Computed values

PBE predicts that Fe1 Mg1 O6 Y2 [P2₁/c] has a density of 5.34 g/cm^3, a formation energy with respect to competing phases of 9 meV/atom, an E_coh per atom of 6.05 eV/atom and a N(EF) of 0.26 per eV per atom. r2SCAN+U gives F6 Fe2 Na1 [P312] a density of 3.52 g/cm^3. r2SCAN predicts that nickel chromite [C2/m] has a density of 5.29 g/cm^3 and an E_coh per atom of 5.33 eV/atom. In experiments on NiCr2O4 (spinel, Fd-3m), the density is 5.27 g/cm³. r2SCAN gives NaAlSe2 [I-42d] a density of 3.30 g/cm^3, a formation energy with respect to competing phases of -61 meV/atom and an E_coh per atom of 3.66 eV/atom. r2SCAN+rVV10 gives Tl2TeO3 [P21/c] a density of 8.28 g/cm^3, a formation energy with respect to competing phases of 16 meV/atom and an E_coh per atom of 3.63 eV/atom. r2SCAN predicts that Ba1 S4 Se1 Th2 [I4/mcm] has a density of 6.28 g/cm^3, a formation energy with respect to competing phases of 94 meV/atom and an E_coh per atom of 5.80 eV/atom. r2SCAN gives B1 Cu1 Zr1 [Cmcm] a density of 7.15 g/cm^3, a formation energy with respect to competing phases of 30 meV/atom, an E_coh per atom of 5.84 eV/atom and a N(EF) of 0.27 per eV per atom. PBE gives Ir3 La2 Mg2 Si3 [P4̄m2] a density of 8.00 g/cm^3, a formation energy with respect to competing phases of 261 meV/atom, an E_coh per atom of 5.27 eV/atom and a N(EF) of 0.67 per eV per atom. r2SCAN predicts that Mg3 Tm1 [Pm3̄m] has a density of 4.09 g/cm^3, a formation energy with respect to competing phases of 23 meV/atom and a N(EF) of 0.76 per eV per atom. PBE predicts that barium orthosilicate [P2₁/m] has a density of 4.68 g/cm^3, a formation energy with respect to competing phases of 48 meV/atom and an E_coh per atom of 5.91 eV/atom. Experimentally, Ba2SiO4 (Pnma) has a density of 5.48 g/cm³ (Eu2+-activated phosphor). r2SCAN gives B2 Ni1 Ta2 [Immm] a density of 13.36 g/cm^3, an E_coh per atom of 7.32 eV/atom and a N(EF) of 0.42 per eV per atom. r2SCAN+rVV10 predicts that Cs2 Ni3 S4 [Fmmm] has a density of 4.47 g/cm^3, a formation energy with respect to competing phases of -99 meV/atom and an E_coh per atom of 4.09 eV/atom. PBE gives Co1 P1 V1 [Pnma] a density of 6.82 g/cm^3, a formation energy with respect to competing phases of -151 meV/atom, an E_coh per atom of 5.48 eV/atom and a N(EF) of 0.78 per eV per atom. r2SCAN+rVV10 gives K4 S10 Sn2 Zr3 [P1̄] a density of 3.39 g/cm^3 and an E_coh per atom of 4.63 eV/atom. PBE gives P1 Si1 V6 [Pm3̄] a density of 5.98 g/cm^3, a formation energy with respect to competing phases of 11 meV/atom, an E_coh per atom of 5.60 eV/atom and a N(EF) of 1.25 per eV per atom. r2SCAN predicts that MnOs [Pm-3m] has a density of 15.13 g/cm^3, an E_coh per atom of 5.73 eV/atom and a N(EF) of 0.43 per eV per atom. PBE gives lithium tetrahydroberyllate [I4̄2d] a density of 0.74 g/cm^3 and an E_coh per atom of 2.58 eV/atom. r2SCAN predicts that Fe1 Rb1 S4 V1 [I4̄] has a density of 2.93 g/cm^3, a formation energy with respect to competing phases of 34 meV/atom and an E_coh per atom of 4.15 eV/atom. r2SCAN predicts that Ba1 Ca1 Cu1 [R3̄m] has a density of 3.53 g/cm^3 and an E_coh per atom of 2.71 eV/atom. r2SCAN predicts that RbScF4 [Cmc21] has a density of 3.29 g/cm^3, a formation energy with respect to competing phases of 18 meV/atom and an E_coh per atom of 5.26 eV/atom. r2SCAN predicts that Co1 Na2 O1 Te1 [Ima2] has a density of 4.63 g/cm^3, a formation energy with respect to competing phases of 144 meV/atom and an E_coh per atom of 3.41 eV/atom. r2SCAN+rVV10 predicts that Cl6 Hg1 Zn2 [C2/m] has a density of 4.39 g/cm^3, a formation energy with respect to competing phases of 54 meV/atom and an E_coh per atom of 2.51 eV/atom. PBE gives Nd2Tl [P63/mmc] a density of 8.69 g/cm^3, a formation energy with respect to competing phases of 17 meV/atom and a N(EF) of 1.38 per eV per atom. r2SCAN+rVV10 predicts that Pb3WO6 [R3] has a density of 9.76 g/cm^3 and an E_coh per atom of 5.21 eV/atom.